Simulation summary

## NaYZrS4 [Imma]
hybrid DFT (HSE06) results
computed direct gap Eg^dir: 2.14 eV